First-principles data

With r2SCAN, we obtain for ZnCd2Se2Te (P3m1, no. 156) a lattice constant a of 4.334 Å, a lattice parameter c of 10.61 Å, a mass density of 5.539 g/cm^3, an avg. NN distance rNN of 2.587 Å and a shortest interatomic contact of 2.449 Å.
Calculations on Zn substituting for Al in CuAlGe2P4 (I-4) (1 in 4) with PET-MAD-S 1.6 (machine-learned potential) yield a substitution energy E_sub of 0.65 eV.
Calculations on Zn2SeTe (P3m1, no. 156) with PBE yield an enthalpy of formation of -0.55 eV atom⁻¹.
Calculations on Rh2Bi (Fm-3m, no. 225) with r2SCAN yield a lattice constant a of 6.165 Å.
Experiment gives bulk GaS (P63/mmc) a smallest direct gap of 2.8 eV (298 K, approximate one-photon absorption edge). With HSE06@PBE, we obtain for a sheet of beta-GaS (P63/mmc) (2 layers) a calculated smallest valence-to-conduction band gap at the same k-point of 3.043 eV.
Calculations on Ge2BiSbSe5 (Cm, no. 8) with PBE yield a volume of 28.3 Å³ per atom.
With PBE, we obtain for GeSi3O8 (C2/m, no. 12) a calculated widest gap in the density of states around EF of 3.731 eV and a calculated energy separation between the highest filled and lowest empty states of 3.731 eV.
Calculations on In substituting for Mo in a sheet of WMoS4 (under +1% of biaxial strain in its plane, 16.7% In) with PBE (remark: doubtful) yield a net spin magnetization integrated over the cell of 1 μ_B.
In experiments on undoped CdTe (phase not stated), the band gap is 1.5 eV (rounded value). Calculations on a neutral tellurium vacancy (V_Te) in CdTe (P3m1, no. 156) (cell size N_atoms = 36) with HSE06@PBE yield a calculated widest gap in the density of states around EF of 1.993 eV and a calculated energy separation between the highest filled and lowest empty states of 1.993 eV.
With PBEsol, we obtain for Co2ZrSi2 (I4/mmm) a lattice constant a of 3.702 Å, a lattice parameter c of 9.587 Å, a mass density of 6.704 g/cm^3, an avg. NN distance rNN of 2.349 Å and a shortest interatomic contact of 2.220 Å.
Calculations on MnFe2Co (P4mm, no. 99) with MACE-MPA-0 (machine-learned potential) yield a minimum optical phonon frequency ω_min at the Γ point (imaginary modes negative) of 167.5 cm⁻¹.
With r2SCAN+rVV10, we obtain for the (0001) surface of geikielite (MgTiO3) (R-3, no. 148) (9.2 Å slab) a surface energy γ of 1.40 J/m².
Calculations on TaVC (P3m1, no. 156) with PBE yield an enthalpy of formation of -0.53 eV atom⁻¹.
Calculations on Sn2PtSSe5 (Cm) with r2SCAN (remark: doubtful: it includes the strain energy of another functional's geometry) yield an enthalpy of formation of -0.45 eV atom⁻¹.
Calculations on Ga3NAs2 (Cm, no. 8) with PET-OMAD-S (machine-learned potential) yield a volume of 18.3 Å³ per atom.
Calculations on neutral hydrogen in an interstitial position (H_i) in YNi2Ge2 (I4/mmm, no. 139) (cell size N_atoms = 25) with PBE yield a DOS within ~0.4 eV of EF of 0.588 states/eV per atom.
Calculations on the (11-20) surface of In2PSb (P3m1) (6.6 Å film) with PBEsol yield an avg. NN distance rNN of 2.597 Å, a height difference between the highest and lowest nuclei in the film of 5.165 Å and a shortest interatomic contact of 2.502 Å.
With GFN1-xTB (tight binding), we obtain for SnSi5Ge3C3 (Pm, no. 6) an incompressibility of 104 GPa.
Calculations on the (010) surface of HgP4 (P21/c) (10.4 Å film) with PBEsol yield an ionization energy of 4.95 eV.
Calculations on a neutral phosphorus vacancy (V_P) in AlPO4 (I-4, no. 82) (biaxially strained by -1% in the (001) plane, cell of 48 atoms) with PBEsol yield a mean radial shift ⟨Δr⟩ of the defect's first neighbours (negative if inward) of -0.216 Å and a maximum host-atom displacement of 0.740 Å.
With PW91, we obtain for the (100) surface of BaTeS2 (P-421m) (14.4 Å film) a CBM depth below vacuum of 4.07 eV.
With PBEsol, we obtain for Ga substituting for Zn (site 3 of 3) in Mg2Zn3O5 (Cm) (1 in 9) a substitution energy E_sub of -0.16 eV.
Calculations on neutral hydrogen in an interstitial position (H_i) in MoSiC2 (P63mc, no. 186) (cell size N_atoms = 32) with PBE (remark: doubtful: the average over energy may be far from the value at the Fermi level itself, and can even change the other way) yield a DOS within ~0.4 eV of EF of 0.463 states/eV per atom.
With r2SCAN, we obtain for the (10-10) surface of Sn3SeTe2 (P-3m1, no. 164) (11.3 Å slab) a CBM depth below vacuum of 4.21 eV.
Calculations on TaNbO5 (P2/m, no. 10) with PBEsol yield an average bond length from Nb to its 5 closest atoms of 1.921 Å.
With r2SCAN, we obtain for Ca substituting for La in LaPd2Sb2 (P4/nmm) (1 in 6) a DOS within ~0.4 eV of EF of 0.369 states/eV per atom.
With PBEsol, we obtain for Si3Ge3N8 (C2, no. 5) an average bond length from Ge to its 4 closest atoms of 1.844 Å and an average bond length from Si to its 4 closest atoms of 1.750 Å.
With PBE, we obtain for the (10-10) surface of SnSiC2 (P63mc, no. 186) (8.7 Å slab) a surface energy γ of 1.59 J/m².
With PBEsol, we obtain for the (100) surface of Sc3Al2N5 (C2/m) (17.6 Å film) a surface energy γ of 3.09 J/m².
Calculations on the (0 0 1) surface of tetragonal SrMoO4 (9.1 Å slab) with PBE yield a CBM depth below vacuum of 3.52 eV.
With PBE, we obtain for chlorine on the sulfur site (Cl_S) (site 2 of 6) in HgZnS2 (P3m1, no. 156) (site fraction 1/18) a lattice constant a of 4.020 Å, a lattice parameter c of 20.35 Å, a mean distance between the dopant and its 4 nearest neighbours of 2.820 Å and a relative change in mean atomic volume of 1.327 %.
With PBE, we obtain for a neutral oxygen vacancy (V_O) (next to 3 Mn and 1 Zn) in Zn2Mn3O8 (P63mc, no. 186) (26-atom supercell, elemental reference states) a defect formation energy of 4.39 eV.